DFT results

Cd₂Hg₂Mg₅ZnSe₁₀ (Pm) | PET-OMAD-S (machine-learned potential) | E_f -0.82 eV per atom
Mo2Rh2Pt5 (C2/m) | LDA (remark: doubtful: it includes the strain energy of another functional's geometry) | E_f -0.27 eV per atom
Mn₄VFeGe₂N₂ (I422) | GGA-PBEsol (remark: doubtful) | E_f -0.43 eV per atom
Sc₂SbSe (Pmmn) | r²SCAN | E_f -1.47 eV per atom
La₄Pt₄MgIn (P4/m) | vdW-DF-cx (remark: doubtful: it includes the strain energy of another functional's geometry) | E_f -0.98 eV per atom
TiAlN (I4̄m2) | GGA-PBEsol | E_f -0.87 eV per atom
CrCo5 (Cm) | vdW-DF2 (remark: doubtful: it includes the strain energy of another functional's geometry) | E_f 0.14 eV per atom
Zr₃ZnO (Cmcm) | MACE-MPA-0 (machine-learned potential) | E_f -1.24 eV per atom